Simulation summary

Q: What does r²SCAN+rVV10 give for TeSe (Cmcm)?
A: The plasma energy is 8.93 eV, the root-mean-square Fermi velocity is 12.4 ×10⁵ m/s, the ρλ is 8.09 ×10⁻¹⁶ Ω m², the smallest intraband plasma frequency is 7.92 eV, the maximum Drude plasma frequency is 10.52 eV and the ρλ along the most favorable axis is 6.46 ×10⁻¹⁶ Ω m².

Task: estimate the r2SCAN result for Li4RhZrO6 (C2).
Answer: site-resolved magnetic moment (Rh) 0.53 μ_B

Task: estimate the r2SCAN result for NaTlCa2F8 (Pmmm).
Answer: Tl 6s orbital occupancy per atom 0.6, occupied Tl 6s band centre relative to the VBM -5.43 eV, Tl 6p orbital occupancy per atom 0.5, occupied Tl 6p band centre relative to the VBM -3.46 eV, F 2p orbital occupancy per atom 5.7 and occupied F 2p band centre relative to the VBM -1.96 eV

Q: What does r2SCAN give for Sr3Pd4Sn2 (C2/m) (remark: metallic, and in good metals electrons carry most of the heat)?
A: The B/G is 2.71, the longitudinal speed of sound is 3.69 km s⁻¹, the shear-wave speed c_s is 1.83 km s⁻¹, the mean sound speed is 2.06 km s⁻¹, the Debye temperature is 209 K and the minimum lattice thermal conductivity is 0.48 W/m-K.

Task: estimate the r²SCAN+rVV10 result for KTlCl4 (I41/a).
Answer: electric field gradient (EFG) V_zz at potassium nuclei 0.084 ×10²¹ V/m², EFG asymmetry (K) 0.00, magnitude of e²qQ/h at the K site 0.123 MHz, position of the highest-frequency peak in the potassium NQR spectrum 0.061 MHz, electric field gradient (EFG) V_zz at thallium nuclei 7.06 ×10²¹ V/m² and EFG asymmetry (Tl) 0.00

Q: What does r²SCAN+rVV10 give for CuVO(SeO3)2 (P21/c)?
A: The enthalpy of formation is -1.32 eV atom⁻¹.

Task: estimate the r2SCAN result for ZrRuRhGa (F-43m).
Answer: plasma energy 1.51 eV, root-mean-square Fermi velocity 4.24 ×10⁵ m/s and ρλ 99.6 ×10⁻¹⁶ Ω m²

Q: What does r2SCAN give for W2O3(PO4)2 (P21/m)?
A: The enthalpy of formation is -2.31 eV atom⁻¹.